With r2SCAN+U, we obtain for a random alloy of Sr2V0.875Ti0.125O4 in I4/mmm a formation enthalpy of -3.06 eV/atom.
With HSE06 hybrid DFT, we obtain for the (010) surface of Sr2Mn2O5 in Pbam (ending in O over Sr, from the bulk band edges) an electron affinity (EA) of 2.77 eV.
With HSE06 hybrid DFT, we obtain for the (121) orthorhombic Gd1 S3 Sc1 surface in Pnma (top layer S, then 2 S, from the bulk band edges) an electron affinity (EA) of 3.73 eV.
Calculations on Cu on Zn's site in kesterite Cu2ZnGeS4 in I-4 with DD-RSH-CAM (remark: further charges may be stable) yield a trap level E_t − E_v (0/-1) of 1.06 eV and a trap depth E_c − E_t (0/-1) of 1.37 eV.
Calculations on a self-trapped electron in Sc11Nb3O24 in P1 with r2SCAN meta-GGA yield a polaron self-trapping energy of 0.71 eV, a depth of the level below the bottom of the conduction band of 1.53 eV and a distortion energy E_dist of 0.82 eV.
Calculations on a F_Te center in monoclinic Ag1 Ga1 Te3 Zn1 in Cm (2a (0.5, 0, 0.73), allowed μ_i giving the lowest defect ΔH_f) with r2SCAN+rVV10 with HSE06 band edges yield an E_f(q = +1, E_F = E_VBM) of 1.42 eV, an E_f(q = 0, E_F = E_VBM) of 2.23 eV and an E_f(q = -1, E_F = E_VBM) of 2.36 eV.
With r2SCAN with HSE06 band edges, we obtain for an Ag_In center in monoclinic silver indium tungstate in P2/c (optimal growth conditions for forming the defect) (remark: further charges may be stable) a defect formation energy E^f for a mid-gap Fermi level of 0.87 eV.
With r2SCAN with HSE06 band edges, we obtain for a v_S center in rhombohedral Cu3 S1 Te3 V1 in R3m a number of unpaired electrons per defect of charge +1 of 1 and a number of unpaired electrons per defect of charge 0 of 0.00.
With r2SCAN with HSE06 band edges, we obtain for Mg vacancy in MgTiIrAl in F-43m (in the growth that favours it most) (remark: further charges may be stable) an E_f(q = -2, E_F = E_VBM) of 1.08 eV.
Calculations on the B_Si–O_C pair in 3C-silicon carbide in F-43m with r2SCAN meta-GGA yield an E_bind for (B_Si–O_C)^• formed from B_Si′ + O_C^•• (positive if bound) of 2.46 eV.
With r2SCAN with HSE06 band edges, we obtain for a V_O center in orthorhombic O4 Sr2 Zr1 in Pbam (4g (0.21, 0.05, 0)) (remark: further charges may be stable) a number of unpaired electrons per defect of charge +2 of 0.00, a number of unpaired electrons per defect of charge +1 of 1 and a number of unpaired electrons per defect of charge 0 of 0.00.
Calculations on the (0001) hexagonal Fe1 Sb2 Sc6 surface in P-62m (top layer Sc3Sb2, then Sc3Fe) with r2SCAN meta-GGA yield a work function φ of 3.52 eV.
With r2SCAN with HSE06 band edges, we obtain for a V_Nd center in orthorhombic Mo2 Nd1 O8 Rb1 in Pbcn (remark: further charges may be stable; 4f levels left out) a trap level E_t − E_v (+1/0) of 0.83 eV, a trap depth E_c − E_t (+1/0) of 4.30 eV, a trap level E_t − E_v (0/-1) of 2.23 eV, a trap depth E_c − E_t (0/-1) of 2.90 eV, a trap level E_t − E_v (-1/-2) of 2.51 eV and a trap depth E_c − E_t (-1/-2) of 2.62 eV.
With r2SCAN with HSE06 band edges, we obtain for Li on Mg's site in MgHgSi2P4 in I-4 a trap level E_t − E_v (0/-1) of 0.14 eV and a trap depth E_c − E_t (0/-1) of 2.06 eV.
With DD-RSH-CAM, we obtain for a H_i center in monoclinic La1 O9 Ta3 in C2/m a trap level E_t − E_v (+1/0) of 4.93 eV and a trap depth E_c − E_t (+1/0) of 0.00 eV.
Calculations on an As_In center in tetragonal As1 In2 P1 in P-4m2 with r2SCAN+rVV10 with HSE06 band edges (remark: further charges may be stable) yield an emission FWHM at room temperature for electron capture in charge state +2 of 0.26 eV.
Calculations on the (100) orthorhombic manganese phosphide surface (top layer P, then 2 Mn) with r2SCAN meta-GGA yield a work function φ of 5.09 eV.
With HSE06 hybrid DFT, we obtain for the Be_Al–H_i pair in aluminum nitride (remark: shallow levels aren't counted) a maximum stable charge of 0 e and a lowest stable charge state q_min of -2 e.
With r2SCAN meta-GGA, we obtain for the (001) tetragonal Al1 Ir1 Pt1 Ti1 surface in I-4m2 (top layer IrPt, then TiAl) a work function φ of 4.77 eV.
With r2SCAN meta-GGA, we obtain for the (101) tetragonal BST50 surface in P4/mmm (top layer half a layer of BaO, then TiO2) a mean in-plane tensile surface stress of 0.3 N/m.
With r2SCAN meta-GGA, we obtain for diffusion of interstitial Pd in monoclinic zirconia (q=+2) (remark: this method missed its lab check) a (1 0 0) in-plane migration barrier of 3.51 eV.
With DD-RSH-CAM, we obtain for a S_O center in orthorhombic bismuth oxyiodate in Pca2_1 (on the 4a site, fractional coordinates 0.15, 0.7, 0.23) a trap level E_t − E_v (+4/+2) of 1.86 eV, a trap depth E_c − E_t (+4/+2) of 2.36 eV, a trap level E_t − E_v (+2/0) of 2.63 eV and a trap depth E_c − E_t (+2/0) of 1.59 eV.
Calculations on Sb on Ge's site in chalcopyrite ZnGeP2 in I-42d with r2SCAN with HSE06 band edges yield a trap level E_t − E_v (+1/0) of 1.43 eV, a trap depth E_c − E_t (+1/0) of 0.46 eV, a trap level E_t − E_v (0/-1) of 1.71 eV and a trap depth E_c − E_t (0/-1) of 0.18 eV.
With HSE06 hybrid DFT, we obtain for the C_O–V_O pair in alpha-quartz silica in P3_221 (remark: C_O–v_O(+2) has rearranged away from the named sites; the host may rearrange around C_O–v_O(+2); a lower state of C_O–v_O(+2) may be missing; C_O–v_O(+2) may not be converged) a total magnetic moment in charge state +2 of 0 μ_B.